Calculated properties

Compound & Space group & Theory & Formation energy [eV per atom] \\
\hline
Zr$_{4}$CuGaC$_{2}$ & P$\bar{6}$m2, No. 187 & SevenNet-0 (machine-learned potential) & -0.64 \\